First-principles data

formula; space group; case; method; electron affinity [eV]
ZrHfSe4; C2/m; sheet, 2-layer-thick film; DFT-LDA; 5.44